Simulation summary

Q: What does r2SCAN give for MoNi9As2 (P4/mmm) (+1.2% biaxial strain in the (110) plane)?
A: The atomic volume is 11.6 Å3/atom.

Task: estimate the BLYP result for SrMoF<sub>6</sub> (No. 12).
Answer: calculated band gap 0.00 eV

Task: estimate the r2SCAN result for CoNi4Cu3 (Cmmm).
Answer: total magnetic moment per atom 0.53 μB per atom

Q: What does SOGGA give for Y<sub>3</sub>CoGaS<sub>7</sub> (No. 173) (spins alternating (0001) planes) (remark: doubtful: it includes the strain energy of another functional's geometry)?
A: The E − E(FM start) is -325.2 meV per Co atom.

Q: What does PBEsol give for ordered In<sub>0.6</sub>Sc<sub>0.4</sub>N (No. 12) (+3% uniaxial strain along [001])?
A: The electron band mass is 0.17 m_e.

Task: estimate the M05-2X result for C<sub>10</sub>H<sub>6</sub>S<sub>2</sub> (No. 2).
Answer: calculated band gap 5.76 eV

Task: estimate the PBEsol result for TiAu<sub>2</sub> (No. 139) (+0.75% biaxial strain in the (110) plane) (remark: doubtful).
Answer: strain energy 1.836 meV atom⁻¹

Q: What does TASK give for SnSb3 (R-3m) (+2% uniaxial strain along [11-20])?
A: The density of states within about 0.2 eV of the Fermi energy is 0.251 states/eV per atom.

Q: What does MACE-MPA-0 (machine-learned potential) give for CrPt9Au2 (P4/mmm)?
A: The c<sub>44</sub> is 70.60 GPa, the Poisson's ratio (Hill) is 0.374, the longitudinal acoustic velocity (polycrystalline average) is 3.928 km/s, the polycrystalline shear wave velocity is 1.764 km/s and the Debye temperature (elastic) is 236.4 K.

Task: estimate the MACE-MPA-0 (machine-learned potential) result for Au<sub>8</sub>Zn<sub>2</sub>Ga (No. 12).
Answer: K<sub>0</sub> 104 GPa

Task: estimate the PBEsol result for CaPbC2O6 (R-3).
Answer: electron band mass 1.19 m_e

Task: estimate the SevenNet-l3i5 (machine-learned potential) result for Mg2Sc2O5 (P63/mmc) (-3% uniaxial strain along [1-100]).
Answer: strain energy 4.839 meV atom⁻¹ and axial stress under uniaxial loading (tensile positive) -3.973 GPa